Computed values

r2SCAN+U predicts that Fe7O8 in P-1 has a V/N of 10.6 Å³ per atom.